We ran PBE0-D3(BJ)/SMD//B3LYP-D4 on the aqueous cleavage of the Zn-O bond of Zn(OH)(H2O)2-OSn(OH)3 (a cluster model of an oxide of In, Ga, Zn or Sn, such as IGZO or ITO) by H3PO4 (3 further explicit waters, etchant at 1 mol/L, a path on which the metal first binds the new group) (remark: this method missed its lab check; includes the metal's uptake of water; the metal may hold too few waters; forms with a further bridge, which can be much lower, were left out) and found that its Gibbs energy change ΔG for forming the prereaction complex from the separated reactants at 25 °C is -118.3 kJ/mol, its ΔG_TS1 relative to the sum of the isolated reactants (Zn–O bond making, T = 25 °C) is -106.1 kJ/mol, its ΔG(separated reactants → intermediate) at 25 °C, with the bond still intact and a new ligand other than water on the metal is -113.0 kJ/mol, its G(TS2) − G(separated reactants) for the Zn–O bond-breaking step at 25 °C is -103.4 kJ/mol and its Gibbs free energy of the product complex relative to the separated reactants at 25 °C is -111.5 kJ/mol.
When the aqueous cleavage of the Ge-Ge bond of Ge(GeH3)3-GeH3 (a cluster model of germanium) by OH⁻ (3 further explicit waters, etchant at 1 mol/L, direct path with no adduct) is calculated with LC-ωPBE-D3(BJ)/SMD//B3LYP-D4 (remark: this method missed its lab check), the Gibbs energy change ΔG for forming the prereaction complex from the separated reactants at 25 °C is 28.3 kJ/mol, the Gibbs free energy of TS1 (Ge–O formation, Ge–Ge cleavage and H transfer) relative to the separated reactants at 25 °C is 112.3 kJ/mol, the G(intermediate) − G(separated reactants) at 25 °C (bond broken, new group on the center) is 114.2 kJ/mol, the ΔG(separated reactants → TS2) at 25 °C (H transfer) is 132.0 kJ/mol and the Gibbs free energy of the product complex relative to the separated reactants at 25 °C is 49.8 kJ/mol.